DFT results

pristine GaN (10-10) facet, F atom (in C5HF6O2; bonded to C; F-C 1.34 Å; one of 3 alike) of reacted hexafluoroacetylacetone (enol) (split into C5HF6O2 (on Ga and N) and H (on N)), 1.01 nm⁻² coverage by r2SCAN on r2SCAN+rVV10 geometries (remark: other products may be lower) => ground-state q<sub>Bader</sub>(F) -0.68 e, Bader charge of F with the core hole (hole charge included) 0.05 e, Bader electrons gained by the adsorbate upon core-hole creation (overestimates the charge transfer) 0.17, initial-state ΔBE(F 1s) range across like atoms (max − min) 0.21 eV
(2×1)-reconstructed Si<sub>0.5</sub>Ge<sub>0.5</sub>(100) with each dimer atom capped by a single Cl, F atom (in FN; bonded to N) of reacted NF3 (split into FN (on Ge and Si), F (on Si) and F (on Ge)), 0.82 nm⁻² coverage by r2SCAN on r2SCAN+rVV10 geometries (remark: one random arrangement of the alloy; other products may be lower) => ground-state q<sub>Bader</sub>(F) -0.38 e
bare Ta(110) slab, F atom (in F4W; bonded to W) of reacted WF6 (split into F4W (on Ta) and 2 × F (on Ta)), 0.81 nm⁻² coverage by r2SCAN on r2SCAN+rVV10 geometries (remark: other products may be lower) => ground-state q<sub>Bader</sub>(F) -0.64 e, Bader charge of F with the core hole (hole charge included) 0.01 e, Bader electrons gained by the adsorbate upon core-hole creation (overestimates the charge transfer) 0.81
pristine GaAs (110) facet, F atom (bonded to Ga of the surface) of the adsorbed product of the step WF6 → WF5* + F*, 0.74 nm⁻² coverage by r2SCAN on r2SCAN+rVV10 geometries (remark: the product may have lower forms) => ground-state q<sub>Bader</sub>(F) -0.73 e
diamond-cubic germanium, S<sub>Ge</sub>–F<sub>i</sub> pair, at the measured lattice, charge -1, atom: F with 2 Ge at 1.85 to 2.39 Å, part of the defect by DFT (r2SCAN) => F Bader charge q (ground state) -0.77 e
fluorinated monoclinic HfO2(-111), with 18.3 F per nm², surface F atom (bonded to Hf; 0.5 Å below the adsorbate-free surface's top heavy atom) beside intact adsorbed SiH3(NiPr2), coverage 0.76 per nm² by r2SCAN on r2SCAN+rVV10 geometries (remark: the surface is metastable, as it has a lower form; a bond of the surface opens) => ground-state q<sub>Bader</sub>(F) -0.69 e, Bader charge of F with the core hole (hole charge included) 0.04 e
bare (010) surface of NiSi (space group Pnma, b < a and b < c), F atom (bonded to Si of the surface) of reacted TaF5 (split into F4Ta (on Si) and F (on Si)), 0.89 nm⁻² coverage by r2SCAN on r2SCAN+rVV10 geometries (remark: the thin slab distorts; the surface is metastable, as it has a lower form; other products may be lower) => ground-state q<sub>Bader</sub>(F) -0.87 e, Bader charge of F with the core hole (hole charge included) -0.09 e, Bader electrons gained by the adsorbate upon core-hole creation (overestimates the charge transfer) 0.36
(0001) surface of β-Si<sub>3</sub>N<sub>4</sub> with OH and NH coverages of 6.0 and 6.0 nm⁻², F atom (bonded to B) of intact adsorbed BF3, 0.67 nm⁻² coverage by r2SCAN on r2SCAN+rVV10 geometries (remark: the surface is metastable, as it has a lower form; a bond of the surface opens) => ground-state q<sub>Bader</sub>(F) -0.84 e, Bader charge of F with the core hole (hole charge included) 0.01 e, Bader electrons gained by the adsorbate upon core-hole creation (overestimates the charge transfer) 0.10
Ru(0001)-(2×2) with 0.25 ML of O in hcp sites, F atom (bonded to 2 Ru of the surface) of the adsorbed product of the step WF6 → WF5* + F*, 0.99 nm⁻² coverage by r2SCAN on r2SCAN+rVV10 geometries (remark: the product may have lower forms) => ground-state q<sub>Bader</sub>(F) -0.64 e, Bader charge of F with the core hole (hole charge included) -0.03 e, Bader electrons gained by the adsorbate upon core-hole creation (overestimates the charge transfer) 0.46
bare (111) slab of bixbyite-phase Y<sub>2</sub>O<sub>3</sub>, F atom (in F5Mo; bonded to Mo, and to Y of the surface) of reacted MoF6 (split into F5Mo (on O and Y) and F (on Y)), 0.52 nm⁻² coverage by r2SCAN on r2SCAN+rVV10 geometries (remark: other products may be lower; less sure, as electrons probably drifted into a level that the hole pulls down) => Bader charge of F with the core hole (hole charge included) 0.01 e, Bader electrons gained by the adsorbate upon core-hole creation (overestimates the charge transfer) 0.33